First-principles data

According to RPBE, Sb at the hcp Ru Σ7 (21-30)[0001] symmetric tilt GB (one segregated atom for every 0.61 nm² of boundary) (remark: only its sign in r2SCAN was checked against measurements; the host has moments that may be an artifact) has an effect of solute on work of separation, per solute atom, Rice-Wang (positive = cohesion-enhancing, negative = embrittling), without solute rearrangement to other surface sites of -0.97 eV. At the RPBE level, Ru substituting for Si at the coincidence interface of Si-terminated CoSi2(111) with Ru(0001) (one solute atom per 0.86 nm², matched at 7:13 surface cells, rotated by 5.2°, Ru strained by 2% and 2%) (remark: the same calculation in r2SCAN missed its lab check; an idealized interface, with no sites tried inside the Ru; the conductor would break within itself first) shows an effect of solute on work of separation, per solute atom, Rice-Wang (positive = cohesion-enhancing, negative = embrittling), CoSi2-side fracture surface carrying the solute of -0.55 eV.